According to r2SCAN+rVV10, cubic TaN (100) grown on TiC (100) has a work of separation W$_{sep}$ of 4.39 J/m^2, a smallest cross-interface atomic separation of 2.16 Å and a Φ(TaN) − Φ(TiC) of -1.38 eV.

According to r2SCAN+rVV10, In (101) grown on ZnFe$_{2}$O$_{4}$ (111) (remark: this method failed a lab check: work of separation) has a work of separation W$_{sep}$ of 1.36 J/m^2.

According to r2SCAN+rVV10, Fd-3m Bi2Ir2O7(100) on I-42d SiO2(100) (remark: this method failed a lab check: work of separation) has a work of separation W$_{sep}$ of 0.61 J/m^2.

At the r2SCAN+rVV10 level, NbSe$_{2}$ (0001) grown on Y$_{2}$SiO$_{5}$ (10$\bar{1}$) (remark: this method failed a lab check: work of separation) shows a work of separation W$_{sep}$ of 0.37 J/m^2.

According to r2SCAN+rVV10, NiAl(110) on VN(001) (rock salt structure) has a work of separation W$_{sep}$ of 1.86 J/m^2, an adhesion work (no more than twice the surface energy of the metal) of 1.86 J/m^2, a Young–Dupré contact angle of 94 ° and an interface distance d$_{int}$ of 2.23 Å.

According to r2SCAN+rVV10, Hf$_{3}$AlN (010) grown on Ba$_{2}$TiSi$_{2}$O$_{8}$ (100) (remark: this method failed a lab check: work of separation) has a work of separation W$_{sep}$ of 1.78 J/m^2.

According to r2SCAN+rVV10, Zr (0001) grown on In (101) has a work of separation W$_{sep}$ of 2.73 J/m^2, a smallest cross-interface atomic separation of 3.11 Å and a Φ(Zr) − Φ(In) of 0.36 eV.

At the r2SCAN+rVV10 level, GaP (100) grown on cubic PbTiO$_{3}$ (100) shows a work of separation W$_{sep}$ of 1.34 J/m^2, a smallest cross-interface atomic separation of 1.87 Å and an interfacial dipole of 0.55 eV.